First-principles data

At the r2SCAN+U level, spinel zinc cobaltite (temperature: 300) shows a maximum directional κ_L at room temperature from the r2SCAN+U phonon Boltzmann transport equation of 61.52 W m⁻¹ K⁻¹, a κ_l,avg (300 K, isotopically pure, BTE, r²SCAN+U) of 64.19 W m⁻¹ K⁻¹, a r2SCAN+U BTE 4ph share of heat-carrying phonon scattering at room temperature of 3.8 %, a thermal-conductivity-weighted median phonon mean free path Λ_50 at room temperature (Boltzmann transport, r2SCAN with Hubbard U) of 246.8 nm, an a-axis lattice thermal conductivity κ_lat at room temperature (r2SCAN+U, phonon BTE) of 61.52 W m⁻¹ K⁻¹ and a b-axis lattice thermal conductivity κ_l at room temperature from Boltzmann transport theory at the r²SCAN+U level of 61.52 W m⁻¹ K⁻¹.

At the r2SCAN+U level, Mg4NiO5 [I4/mmm] (temperature: 300) (remark: without scattering by spins) shows a maximum directional κ_L at room temperature from the r2SCAN+U phonon Boltzmann transport equation of 34.61 W m⁻¹ K⁻¹, a κ_l,avg (300 K, isotopically pure, BTE, r²SCAN+U) of 33.09 W m⁻¹ K⁻¹, an a-axis lattice thermal conductivity κ_lat at room temperature (r2SCAN+U, phonon BTE) of 34.61 W m⁻¹ K⁻¹, a b-axis lattice thermal conductivity κ_l at room temperature from Boltzmann transport theory at the r²SCAN+U level of 34.61 W m⁻¹ K⁻¹ and a lattice thermal conductivity along the c axis at room temperature (BTE, r2SCAN+U) of 23.79 W m⁻¹ K⁻¹.